{"compound": "K3AuSe2", "space_group": "R-3c", "system": "neutral Se interstitial, 24-atom cell, from the pure elements", "method": "r2SCAN+D4", "remark": "doubtful: it includes the strain energy of another functional's geometry", "defect formation energy [eV]": 0.4}
{"compound": "SrAuZnSi2", "space_group": "I-4m2, tetragonal", "system": "neutral V_{Sr}, periodic cell with 25 atoms", "method": "r2SCAN", "density of states within about 0.4 eV of the Fermi level [states/eV per atom]": 0.275}
{"compound": "CsKO8Cl2", "space_group": "R-3m", "method": "PBEsol", "bulk modulus [GPa]": 15}
{"compound": "Ti3Nb2Al2C3", "space_group": "R-3m, rhombohedral", "method": "LDA", "density of states within about 0.4 eV of the Fermi level [states/eV per atom]": 0.368}
{"compound": "(100) NbWMo4 surface", "space_group": "Cmm2, orthorhombic", "system": "4.7 Å thick film", "method": "HISS", "calculated band gap [eV]": 0.0}
{"compound": "Pb4Sn2S5Se", "space_group": "Pm, monoclinic", "system": "Br_{S} (site 1 of 5), substitution level 1/20", "method": "LDA", "remark": "doubtful: it includes the strain energy of another functional's geometry", "substitution energy [eV]": -0.1}
{"compound": "(001) Au8ZnAl2 surface", "space_group": "P-1, triclinic", "system": "13.2 Å thick film", "method": "PBEsol", "work function [eV]": 4.9}
{"compound": "V3Co2Ga2", "space_group": "R-3m", "system": "Ta substituting for V (next to 4 Co, 6 Ga and 4 V), 1 in 12", "method": "r2SCAN", "remark": "doubtful", "substitution energy [eV]": 0.8}
{"compound": "(10-10) hexagonal Laves phase LuRe2 surface", "system": "9.2 Å thick film", "method": "PBEsol", "work function [eV]": 3.5}
{"compound": "NaIBr2", "space_group": "P63/mmc, hexagonal", "method": "SCAN+rVV10", "remark": "doubtful: it includes the strain energy of another functional's geometry", "energy of formation [eV/atom]": -1.1}
{"compound": "1T-ZrTe2", "space_group": "P-3m1", "system": "Na substituting for Zr, 1 in 9", "method": "LDA", "substitution energy [eV]": 2.8}
{"compound": "(11-20) FrCrSe2 surface", "space_group": "R3m, rhombohedral", "system": "7.7 Å thick film", "method": "rMGGAC", "remark": "doubtful", "net moment [μB/atom]": 0.0}
{"compound": "In6AlN7", "space_group": "R3m", "system": "Ge substituting for N (site 5 of 7), 14.3% Ge", "method": "vdW-DF-cx", "remark": "doubtful", "net spin moment of the cell [μB]": 0.156, "largest spin moment on one atom [μB]": 0.096}
{"compound": "KRh2P2", "space_group": "I4/mmm", "system": "(101) surface, 3.7 Å film", "method": "LDA", "remark": "doubtful: it includes the strain energy of another functional's geometry", "surface energy [J/m2]": 1.2}
{"compound": "Na2TlBiI6", "space_group": "R3, rhombohedral", "method": "DD-r2SCANH", "calculated widest gap near the Fermi level [eV]": 3.503, "calculated gap between filled and empty levels [eV]": 3.503}
{"compound": "In7P4As2Sb", "space_group": "Cm", "method": "r2SCAN50", "calculated widest gap near the Fermi level [eV]": 1.965, "calculated gap between filled and empty levels [eV]": 1.965}